Crystal; Case; Method; Remark; Result
non-crystalline InGaZnO4; reaction Zn-O + CH3OH → Zn-OCH3 + H-O of one molecule with one Zn-O bond, one typical site, d(Zn–O) = 1.99 Å, ∠Zn–O–X = 101°, 105° and 132° to this bond, attacked Zn coordination 5 O, leaving O coordination 3 Zn + 1 Ga; PBE0-D3(BJ) on r²SCAN+rVV10 geometries; a learned potential made the glass; "computed E_LUMO − E_HOMO at Γ for the starting cell without the molecule 3.42 eV; computed E_g (supercell, Γ, pre-reaction complex) 3.39 eV; computed E_g (supercell, Γ, product state) 3.12 eV"
non-crystalline ZrO2; reaction Zr-O + H2S → Zr-SH + H-O of one molecule with one Zr-O bond, single site chosen for a low-energy product: bond length 1.96 Å, Zr under attack with 6 O neighbors, departing O with 2 Zr neighbors and a bond angle of 146°; PBE0-D3(BJ) on r²SCAN+rVV10 geometries; a learned potential made the glass; "computed E_LUMO − E_HOMO at Γ for the starting cell without the molecule 6.01 eV; computed E_g (supercell, Γ, pre-reaction complex) 5.44 eV; computed band gap E_g at Γ for the transition structure 5.39 eV; computed E_g (supercell, Γ, product state) 5.11 eV"
non-crystalline SnO2; reaction Sn-O + H2O → Sn-OH + H-O of one molecule with one Sn-O bond, for cleavage of one 2.05 Å bond selected for a low transition-state energy, where the attacked Sn has 5 O neighbors and the departing O has 3 Sn neighbors, with angles of 106° and 126° to the bond at that O; PBE0-D3(BJ) on r²SCAN+rVV10 geometries; "a learned potential made the glass; the attacked bond doesn't fully break"; "computed band gap E_g at Γ for the transition structure 3.18 eV; computed E_g (supercell, Γ, product state) 3.09 eV"
a-C:H with a hydrogen content of 36 at.% (simulation cell C96H54); reaction C=C + HBr → C(Br)-CH of one molecule with one C=C bond, at a typical 1.32 Å C=C bond, attacked C bonded to 3 C, the other C bonded to 3 C at 116° and 126° to the bond; PBE0-D3(BJ) on r²SCAN+rVV10 geometries; the glass is a bond-switching model; "computed E_LUMO − E_HOMO at Γ for the starting cell without the molecule 3.52 eV; computed E_g (supercell, Γ, pre-reaction complex) 3.38 eV; computed band gap E_g at Γ for the transition structure 3.33 eV; computed E_g (supercell, Γ, product state) 3.41 eV"
non-crystalline HfSiO4; reaction Si-O + NH3 → Si-NH2 + H-O of one molecule with one Si-O bond, one representative bond, r = 1.59 Å, attacked atom Si (neighbors O ×4), leaving atom O (neighbors Si ×1, Hf ×1, bond angle 157°); PBE0-D3(BJ) on r²SCAN+rVV10 geometries; "a learned potential made the glass; the attacked bond doesn't fully break; a higher saddle may lie on the way"; computed band gap E_g at Γ for the transition structure 5.29 eV
hydrogenated amorphous silicon carbonitride (a-SiCN:H, 21 at.% H, Si46N32C26H28 cell); reaction Si-C + HCl → Si-Cl + H-C of one molecule with one Si-C bond, one 1.92 Å bond chosen as representative, whose attacked Si has 1 H, 1 N and 2 C neighbours and whose leaving C has 4 Si neighbours at 97°, 111° and 119° to the bond; PBE0-D3(BJ) on r²SCAN+rVV10 geometries; "the glass is a bond-switching model; this glass's gap and easiest reactions may be those of defects"; computed E_LUMO − E_HOMO at Γ for the starting cell without the molecule 4.64 eV
amorphous SiBCN (hydrogen content 8 at.%, cell composition Si28B24N54C8H10); reaction Si-C + CH3OH → Si-OCH3 + H-C of one molecule with one Si-C bond, site selected as typical, Si–C distance 1.81 Å, first shell of 2 N and 2 C for the attacked Si, 2 B and 2 Si for the leaving C, Si–C–neighbor angles 81°, 104°, 132°; PBE0-D3(BJ) on r²SCAN+rVV10 geometries; "the glass is a bond-switching model; this glass's gap and easiest reactions may be those of defects; the attacked bond doesn't fully break"; "computed band gap E_g at Γ for the transition structure 4.24 eV; computed E_g (supercell, Γ, product state) 4.21 eV"
non-crystalline CaMgSi2O6; reaction Mg-O + HF → Mg-F + H-O of one molecule with one Mg-O bond, a single representative Mg–O bond, 1.92 Å, whose attacked Mg has 4 O nearest neighbours and whose leaving O has 1 Si, 1 Mg and 1 Ca at angles of 128° and 133° to it; r²SCAN+rVV10; a learned potential made the glass; computed E_LUMO − E_HOMO at Γ for the starting cell without the molecule 4.63 eV
amorphous HfO2; reaction Hf-O + H2S → Hf-SH + H-O of one molecule with one Hf-O bond, at one 2.01 Å bond picked as typical, with the attacked Hf bonded to 5 O, and the leaving O to 3 Hf at angles of 104° and 137° to the bond; PBE0-D3(BJ) on r²SCAN+rVV10 geometries; "a learned potential made the glass; the attacked bond doesn't fully break"; "computed band gap E_g at Γ for the transition structure 5.69 eV; computed E_g (supercell, Γ, product state) 6.10 eV"
porous OSG low-k dielectric (SiCOH) with Si:CH3 = 3:2 (represented by Si27C18O45H54); reaction Si-O + H2S → Si-SH + H-O of one molecule with one Si-O bond, for one representative 1.61 Å Si–O bond, attacked Si coordinated by 4 O, leaving O by 2 Si, Si–O–Si angle 149°; r²SCAN+rVV10; the glass is a bond-switching model; "computed E_LUMO − E_HOMO at Γ for the starting cell without the molecule 6.24 eV; computed E_g (supercell, Γ, pre-reaction complex) 4.94 eV; computed band gap E_g at Γ for the transition structure 4.92 eV; computed E_g (supercell, Γ, product state) 5.33 eV"
non-crystalline La2Si2O7; reaction La-O + H2 → La-H + H-O of one molecule with one La-O bond, for one 2.43 Å La–O linkage taken as typical, its attacked La having 8 bonds to O and its outgoing O having 1 to Si and 2 to La, at 108° and 157° to the linkage; PBE0-D3(BJ) on r²SCAN+rVV10 geometries; "a learned potential made the glass; the attacked bond doesn't fully break"; "computed band gap E_g at Γ for the transition structure 5.77 eV; computed E_g (supercell, Γ, product state) 5.42 eV"